{"compound": "(100) CoW2B2 surface", "space_group": "Immm, orthorhombic", "system": "6.3 Å film", "method": "RPBE", "computed band gap [eV]": 0.00}
{"compound": "NaLiSrGeS4", "space_group": "I-4", "method": "PET-OMAD-S (machine-learned potential)", "volume [Å³/atom]": 21.7}
{"compound": "NbTaK2O6", "space_group": "Pm, monoclinic", "system": "neutral oxygen monovacancy (VO) (site 5 of 5), 30-atom cell", "method": "PBE", "remark": "doubtful: the moment doesn't fit the electron count, so bands are partly filled on this k-mesh", "net spin moment of the cell [μB]": 0.667, "largest spin moment on one atom [μB]": 0.165}
{"compound": "PtSeTe", "space_group": "P3m1", "method": "LDA", "computed band gap [eV]": 0.00}